Calculated properties

Formula & Symmetry & System & Theory & Remark & Result & expt. \\
\hline
Sn2SSe3 & P-3m1 & - & PBE+D3(BJ) & - & effective mass of electrons 0.28 mₑ & - \\
WS3 & P4/nmm & at 0.5 GPa & PBE+D3(BJ) & - & volume per atom 28 Å3/atom & - \\
fluorite-type PtSn2 & Fm-3m, cubic & (001)-plane biaxial strain: -2.4% & PET-OMat-S (machine-learned potential) & without LO-TO splitting & highest optical phonon frequency at Γ 144 cm^-1 & - \\
Pd8In3Sn & P-6m2, hexagonal & - & GGA-PBEsol & doubtful: it includes the strain energy of another functional's geometry & ΔH_f -0.5 eV per atom & - \\
Si5GeN8 & Pm & +3% biaxial strain in the (001) plane & GFN1-xTB (tight binding) & - & effective mass of electrons 1.04 mₑ & - \\
Tb3Ni2SnGe2 & Cmcm, orthorhombic & - & GGA-PBE & - & ΔH_f -0.7 eV per atom & - \\
3C-silicon carbide & F-43m, cubic & - & GGA-PBEsol & - & calculated energy gap 1.3 eV & band gap = 2.36 eV (3C, approximate) \\
HfZrS4 & I41/a & - & GGA-PBEsol & - & density ρ 5.496 g/cm^3; mean nearest-neighbour distance 2.488 Å; a 6.161 Å; cell parameter along the c axis 12.67 Å; min. NN distance for Zr 2.593 Å & - \\
Ni4AgCuSn2 & R-3m & +1.5% biaxial strain in the (10-10) plane & GGA-PBE & - & calculated energy gap 0.0 eV & - \\
In3PAs2 & Pmm2, orthorhombic & (001)-plane biaxial strain: +2% & GFN1-xTB (tight binding) & - & min. optical phonon freq. at Γ (imag. as negative) 21.66 cm^-1 & - \\
Zr3Ag4Ge2 & P-62m, hexagonal & (0001)-plane biaxial strain: -1% & GGA-PBE & - & volume per atom 19 Å3/atom & - \\
MgSnO3 (magnesium metastannate) & Cm, monoclinic & - & MACE-MPA-0 (machine-learned potential) & - & ΔH_f -2.1 eV per atom & - \\
Cu2InGaO4 & P-3m1 & - & r2SCANh & - & calculated minimum direct energy gap 2.301 eV & - \\
Hf2ZrTiO8 & Amm2, orthorhombic & - & PET-OMAD-S+D3(BJ) (machine-learned potential) & - & volume per atom 10 Å3/atom & - \\
K2CdHgI6 & P4/mmm, tetragonal & at 4.5 GPa & GGA-PBEsol & - & near-Fermi-level density of states (DOS, window half-width ≈ 0.2 eV) 0.141 states/eV per atom & - \\
Ag2ZnSiS4 & P-3m1, trigonal & - & DFT-LDA & doubtful: it includes the strain energy of another functional's geometry & ΔH_f -0.3 eV per atom & - \\
Ge2SbScTe5 & P3m1 & - & rVV10 & - & ΔH_f -0.4 eV per atom & - \\
KNaCl2 & P-3m1 & +1.5% biaxial strain in the (0001) plane, other dimensions held & PBE0 & - & calculated energy gap 6.9 eV & - \\
Rb2MgNiF6 & R-3m & - & PBE+U & - & maximum local spin moment 1.840 Bohr magnetons & - \\
Ag3Cu3Sn2 & Pmm2, orthorhombic & (001)-plane biaxial strain: -0.75% & PW91 & - & near-Fermi-level density of states (DOS, window half-width ≈ 0.2 eV) 0.268 states/eV per atom & - \\
NiCu7 & C2/m, monoclinic & (001)-plane biaxial strain: +1.2% & GGA-PBE & - & near-Fermi-level density of states (DOS, window half-width ≈ 0.2 eV) 0.382 states/eV per atom & - \\
ScTaGa2 & Pmn21, orthorhombic & in the ScTaSn2 lattice & GGA-PBEsol & - & near-Fermi-level density of states (DOS, window half-width ≈ 0.4 eV) 0.833 states/eV per atom & - \\
PtPd2Ni3Si3 & Pm, monoclinic & (001)-plane biaxial strain: -2% & optB88-vdW & - & calculated energy gap 0.0 eV & - \\
δ-tantalum nitride & - & - & revPBE & doubtful & near-Fermi-level density of states (DOS, window half-width ≈ 0.2 eV) 0.376 states/eV per atom & - \\